Computed values

(B, La) co-doped layered hexagonal AlN with 4.17% B and 4.17% La on the cation sites, layers held flat, σ = 0, single SQS configuration, Al44B2La2N48
functional: r2SCAN meta-GGA
remark: not checked against measurements
unit-cell edge length a: 3.324 Å
c-axis lattice parameter: 4.257 Å

clean InP(110), reaction InCl(g) → InCl* (adsorption of a growth species), 1.47 nm² cell
functional: r2SCAN+rVV10
remark: its k-points omit Γ, so the gap may be too wide
highest occupied state of the slab prior to adsorption, with respect to vacuum: -5.62 eV
E_LUMO of the slab before adsorption, referenced to the vacuum level: -3.66 eV
top of the occupied states of the slab with the molecule adsorbed, relative to vacuum: -5.53 eV
E_LUMO − E_vac of the slab with the molecule adsorbed: -3.68 eV